Simulation summary

With HSE12s, we obtain for MoTi4C5 [I4/m] an average DOS within approximately ±0.2 eV of the Fermi level of 0.235 states/eV per atom.
Calculations on TiVRu$_{2}$Si$_{4}$ [No. 123] (on the lattice of TiVNi2Si4) with TASK yield an average DOS within approximately ±0.2 eV of the Fermi level of 0.498 states/eV per atom, a spin polarization near the Fermi level of 8.58 % and a maximum site-projected spin moment of 1.409 μB.
With HISS+SOC, we obtain for SrCu [No. 166] an average DOS within approximately ±0.2 eV of the Fermi level of 0.456 states/eV per atom and an average Fermi velocity of 6.273 10⁵ m/s.
Calculations on WRu2Ni [P4/mmm] (+2% uniaxial strain along [001]) with DFT-HSE06 yield an average DOS within approximately ±0.2 eV of the Fermi level of 0.340 states/eV per atom, an average Fermi velocity of 7.162 10⁵ m/s, a total energy per atom referenced to zero strain of 4.629 meV atom⁻¹ and a uniaxial stress (+ tensile, − compressive) of 5.713 GPa.
With DFT-PBEsol, we obtain for PtSeTe [P-3m1] an average DOS within approximately ±0.2 eV of the Fermi level of 0.403 states/eV per atom.
With rSCAN, we obtain for ZrGe [No. 194] an average DOS within approximately ±0.2 eV of the Fermi level of 0.158 states/eV per atom and an average Fermi velocity of 5.335 10⁵ m/s.
Calculations on Sc$_{2}$RuNi [No. 123] (at 10 GPa) with AM05 yield an average DOS within approximately ±0.2 eV of the Fermi level of 0.403 states/eV per atom.
With DFT-HSE06, we obtain for ScZr$_{3}$ [No. 123] an average DOS within approximately ±0.2 eV of the Fermi level of 1.032 states/eV per atom and an average Fermi velocity of 2.820 10⁵ m/s.
With optB88-vdW, we obtain for NbCdI$_{4}$ [No. 12] an average DOS within approximately ±0.2 eV of the Fermi level of 0.758 states/eV per atom.
Calculations on delafossite PdCoO$_{2}$ (+0.5% uniaxial strain along [0001]) with LAK yield an average DOS within approximately ±0.2 eV of the Fermi level of 0.126 states/eV per atom.
Calculations on Sc$_{6}$O [No. 162] (at 0.5 GPa) with optB88-vdW yield an average DOS within approximately ±0.2 eV of the Fermi level of 1.490 states/eV per atom.
With optB88-vdW, we obtain for Cu$_{7}$Te [No. 225] (on the lattice of Pd7Te) an average DOS within approximately ±0.2 eV of the Fermi level of 0.366 states/eV per atom.
With DFT-r2SCAN, we obtain for Sc$_{2}$Ir$_{3}$Ga [No. 166] (on the lattice of Y2Ir3Ga) an average DOS within approximately ±0.2 eV of the Fermi level of 0.668 states/eV per atom, a free-carrier plasma energy averaged over all directions of 3.827 eV, an in-plane Drude plasma frequency of 2.949 eV, a ħω_p,c of 5.153 eV, a bulk resistivity × MFP, directional mean of 14.07 10⁻¹⁶ Ω m² and a ρλ perpendicular to the c-axis of 20.07 10⁻¹⁶ Ω m².
With DFT-PBEsol, we obtain for Ru$_{2}$Pt [No. 187] an average DOS within approximately ±0.2 eV of the Fermi level of 1.024 states/eV per atom.
With DFT-HSE06, we obtain for NbRu$_{3}$ [No. 194] (on the lattice of WRu3) an average DOS within approximately ±0.2 eV of the Fermi level of 0.894 states/eV per atom.
Calculations on Mg$_{2}$AuAg [No. 225] with r2SCAN+SOC yield an average DOS within approximately ±0.2 eV of the Fermi level of 0.261 states/eV per atom and an average Fermi velocity of 12.73 10⁵ m/s.
With DFT-r2SCAN, we obtain for MoNiSi$_{2}$ [No. 129] an average DOS within approximately ±0.2 eV of the Fermi level of 0.221 states/eV per atom, a G$_{Hill}$ of 119.6 GPa, a polycrystalline Young's modulus (Hill) of 300.8 GPa, an elastic tensor component C$_{11}$ of 337.9 GPa, an elastic tensor component C$_{12}$ of 167.3 GPa and an elastic tensor component C$_{13}$ of 133.6 GPa.
With r2SCAN+SOC, we obtain for La3LuS4 [Cmmm] an average DOS within approximately ±0.2 eV of the Fermi level of 0.484 states/eV per atom.
Calculations on NiSbO$_{2}$ [No. 20] with v2-sregTM yield an average DOS within approximately ±0.2 eV of the Fermi level of 0.128 states/eV per atom, a spin polarization near the Fermi level of -73.12 % and a maximum site-projected spin moment of 0.968 μB.
Calculations on Ag$_{2}$In [No. 160] with DFT-PBEsol yield an average DOS within approximately ±0.2 eV of the Fermi level of 0.321 states/eV per atom, a free-carrier plasma energy averaged over all directions of 7.944 eV, an in-plane Drude plasma frequency of 7.859 eV, a ħω_p,c of 8.109 eV, a bulk resistivity × MFP, directional mean of 9.797 10⁻¹⁶ Ω m² and a ρλ perpendicular to the c-axis of 9.524 10⁻¹⁶ Ω m².
With rSCAN, we obtain for CaAg$_{2}$In [No. 225] (at 4.5 GPa) an average DOS within approximately ±0.2 eV of the Fermi level of 0.406 states/eV per atom and an average Fermi velocity of 8.301 10⁵ m/s.
With TM, we obtain for Lu$_{2}$RuNi$_{3}$ [No. 166] (-1.2% biaxial strain in the (10-10) plane) an average DOS within approximately ±0.2 eV of the Fermi level of 0.952 states/eV per atom.
With WC, we obtain for Au$_{2}$SnCuIn$_{2}$ [No. 115] an average DOS within approximately ±0.2 eV of the Fermi level of 0.374 states/eV per atom.
Calculations on D019 Fe3Ga [P63/mmc] (-1.6% biaxial strain in the (10-10) plane) with optB86b-vdW yield an average DOS within approximately ±0.2 eV of the Fermi level of 0.806 states/eV per atom, a spin polarization near the Fermi level of 21.70 % and a maximum site-projected spin moment of 2.062 μB. When unstrained Fe3Ga (Fm-3m) is measured, the ordered moment is 2.18 μB (for Fe, 298 K, site D).
With DFT (LDA), we obtain for CaCuGe [No. 187] (remark: doubtful) an average DOS within approximately ±0.2 eV of the Fermi level of 0.354 states/eV per atom and an average Fermi velocity of 6.187 10⁵ m/s.
With DFT-r2SCAN, we obtain for BaSrPdAg [Amm2] (-1% biaxial strain in the (001) plane) an average DOS within approximately ±0.2 eV of the Fermi level of 0.482 states/eV per atom, an average Fermi velocity of 5.269 10⁵ m/s, a total energy per atom referenced to zero strain of 1.066 meV atom⁻¹ and an average in-plane stress (σ$_{xx}$ + σ$_{yy}$)/2 (tensile > 0) of -0.537 GPa.
Calculations on Ti$_{4}$GeC$_{2}$S [No. 187] with rev-vdW-DF2 yield an average DOS within approximately ±0.2 eV of the Fermi level of 0.402 states/eV per atom.
With optB88-vdW, we obtain for ordered GaP$_{0.25}$As$_{0.25}$Sb$_{0.5}$ [No. 160] (at 4.5 GPa) an average DOS within approximately ±0.2 eV of the Fermi level of 0.030 states/eV per atom.
Calculations on HfCo$_{3}$B [No. 221] with N12-SX yield an average DOS within approximately ±0.2 eV of the Fermi level of 0.127 states/eV per atom.
Calculations on Hf$_{2}$ZrVN$_{4}$ [No. 156] with r2SCAN+SOC yield an average DOS within approximately ±0.2 eV of the Fermi level of 0.475 states/eV per atom.
Calculations on YIr$_{4}$In [No. 216] (on the lattice of YNi4In) with GAM yield an average DOS within approximately ±0.2 eV of the Fermi level of 0.822 states/eV per atom.
With DFT (LDA), we obtain for NbTa$_{2}$C$_{2}$ [No. 166] (on the lattice of NbV2C2) an average DOS within approximately ±0.2 eV of the Fermi level of 0.295 states/eV per atom.